Crystal; Symmetry; Theory; Result
ordered LaGa₀.₅Al₁.₅; Pmm2, orthorhombic; DFT-r2SCAN; "L* (CIELAB colour) 74; a* (CIELAB colour) 0.00; CIELAB b* -3; CIE 1976 a,b chroma 3"
CaLaPt; Amm2, orthorhombic; DFT-r2SCAN; formation energy from the elements -0.81 eV/atom
USb; R-3m, rhombohedral; r2SCAN+rVV10; "ε′(633 nm) 7.0; imaginary part of the dielectric function at 633 nm 11"
Sc₃Au₂Zn₇; R-3m, rhombohedral; DFT-r2SCAN; bulk resistivity times mean free path along the axis where the product is largest 14.7 ×10⁻¹⁶ Ω m²
Ra₄YIr₃O₁₂; R-3m, rhombohedral; DFT-r2SCAN; "Y 4d orbital occupancy per atom 1.4; mean energy of the filled yttrium 4d states measured from the Fermi level -3.97 eV; Ir 5d orbital occupancy per atom 6.6; mean energy of the filled iridium 5d states measured from the Fermi level -4.16 eV; O 2p orbital occupancy per atom 5.0; mean energy of the filled oxygen 2p states measured from the Fermi level -3.78 eV"
PtCuAl4; P4/mmm; DFT-r2SCAN; "Al quadrupolar coupling constant C_Q (absolute value) 1.57 MHz; Al NQR frequency ν_NQR (highest line) 0.439 MHz"
CaMgAgZn₂; Imm2, orthorhombic; DFT-r2SCAN; "hyperbolic window width 0.00 eV; avg. Im ε_inter for λ from 800 to 2500 nm 30"
Ce8CoGa3; P63mc; DFT-r2SCAN; theoretical band gap E_g 0.00 eV
K₂BaThTe₄; P2/m, monoclinic; r2SCAN+rVV10; "K 3p orbital occupancy per atom 6.0; VBM-referenced center of mass of the occupied K 3p partial DOS -13.53 eV; Ba 5p orbital occupancy per atom 6.0; VBM-referenced center of mass of the occupied Ba 5p partial DOS -12.49 eV; Th 6d orbital occupancy per atom 2.3; Th 5f orbital occupancy per atom 0.6"
YbIr3B2; P6/mmm; DFT-r2SCAN; "L* (CIELAB colour) 74; a* (CIELAB colour) 0.00; CIELAB b* 1; CIE 1976 a,b chroma 1"
La₆As₃PS₂; C2/m, monoclinic; r2SCAN+rVV10; "C11 172 GPa; C12 28.4 GPa; C13 31.8 GPa; C22 136 GPa; C23 69.9 GPa; C33 130 GPa"
MgSn₂O₃; Pnma, orthorhombic; DFT-r2SCAN; "C44 67.8 GPa; C55 37.6 GPa; C66 45.4 GPa"